Q: What does r²SCAN give for Hf6AlN [R-3]?
A: The ρλ product along the least favorable axis is 23.1 ×10⁻¹⁶ Ω m².